First-principles data

CAl4Cl6O (R3m) | rVV10 | electron effective mass 1.58 electron masses
CsRb2CdF5 (Immm), (100) in-plane biaxial strain of -1.5% | DFT-PBEsol | electron effective mass 0.49 electron masses
CsAcTe2 (P63/mmc) | SCAN+rVV10 | electron effective mass 0.50 electron masses
CsHgNO3Cl2 (P6_3/mmc) | mTASK | electron effective mass 2.07 electron masses
BaBiSe2F (P4/nmm) | DFT-PBEsol | electron effective mass 0.14 electron masses
Ag2ZnSiSSe3 (Cc) | DFT-PBEsol | electron effective mass 0.10 electron masses
Cs2Ge2Se5 (P2_1/c) | DFT (r2SCAN) | electron effective mass 0.51 electron masses
Na3SbO4 (I-43m) | DFT-PBEsol | electron effective mass 0.37 electron masses
LiNbO2 (P63/mmc), -2.4% uniaxial strain along [11-20] | DFT-PBEsol | electron effective mass 1.33 electron masses
SrPS4 (P-1) | TASK (remark: doubtful) | electron effective mass 1.90 electron masses
SbInO3 (Pnma) | DFT (r2SCAN) | electron effective mass 0.69 electron masses
C17H22B10 (P-1) | r2SCAN+D3(BJ)-ATM (remark: doubtful) | electron effective mass 5.99 electron masses
Mg4HgPbSe4Te2 (Cm), (010) in-plane biaxial strain of +1.5% | SCAN+rVV10 | electron effective mass 0.25 electron masses
Lu2ScAlO6 (C2/m), -1.5% [010] uniaxial strain | r2SCAN+D3(BJ)-ATM | electron effective mass 0.64 electron masses
CsPbSb (P6_3mc) | TPSS | electron effective mass 0.22 electron masses
YZrSbO6 (P-31m) | DFT-PBEsol | electron effective mass 0.57 electron masses
CuAsSeTe (R-3m) | r2SCAN+D3(BJ) | electron effective mass 0.11 electron masses
Ba2AlGaSn2H2 (P3m1), +2.25% [0001] uniaxial strain, lateral dimensions fixed | DFT (r2SCAN) | electron effective mass 0.07 electron masses
C10H14O4Pt (P-1) | hybrid DFT (HSE06) (remark: doubtful) | electron effective mass 2.58 electron masses
Li3LaAs2 (P-3m1) | DFT-PBEsol | electron effective mass 0.26 electron masses
CCl3F3Si (C2/m) | r2SCAN+rVV10+SOC | electron effective mass 2.07 electron masses
Ba3Ti2O3S4 (P6_3) | DFT (r2SCAN) | electron effective mass 2.15 electron masses
C18H10Cl2O2S2 (P-1) | LAK (remark: doubtful) | electron effective mass 5.26 electron masses
La2NiHgO6 (R-3) | DFT (r2SCAN) | electron effective mass 2.04 electron masses